amorphous SiO2 with 4.1 OH per nm², etch step (*O)2SiF2 + HF(g) → (*O)SiF3 + *OH (HF breaking the Si-O back bond, with a neighbouring group of the surface as the proton's relay), at a site where one Si atom starts bonded to F at 1.58, F at 1.58, O at 1.59, O at 1.61 Å, 1.45 nm² cell
functional: transition-state theory on r2SCAN+rVV10
remark: this method missed its lab check on barriers; one patch of a glass that a learned potential made; one site of one small amorphous model; the surface is metastable, as it has a lower form
log10 of the rate of crossing the barrier in s⁻¹ (from the gas at 1 Torr, per free site, 25 °C): -27.6
log10 of the rate of crossing the barrier in s⁻¹ (from the gas at 1 Torr, per free site, 250 °C): -14.8
log10 of the rate of crossing the barrier in s⁻¹ (from the gas at 1 Torr, per free site, 600 °C): -7.9
log10 of the rate constant of crossing the barrier in s⁻¹ (from the adsorbed state, 25 °C): -27.4
log10 of the rate constant of crossing the barrier in s⁻¹ (from the adsorbed state, 250 °C): -10.3
log10 of the rate constant of crossing the barrier in s⁻¹ (from the adsorbed state, 600 °C): -1.2

Si(100)-(2×1):H with one H on each dimer atom, etch step (*Si)2(*SiH)SiH + CF2(g) → (*Si)2SiH-CF2-*SiH (CF2 inserting into the Si-Si dimer bond), surface area of 1.18 nm² per cell
functional: transition-state theory on RPBE//r2SCAN+rVV10
remark: r2SCAN+rVV10 missed its lab check on barriers
log10 of the rate of crossing the barrier in s⁻¹ (from the gas at 1 Torr, per free site, 25 °C): -11.9
log10 of the rate of crossing the barrier in s⁻¹ (from the gas at 1 Torr, per free site, 250 °C): -6.2
log10 of the rate of crossing the barrier in s⁻¹ (from the gas at 1 Torr, per free site, 600 °C): -3.0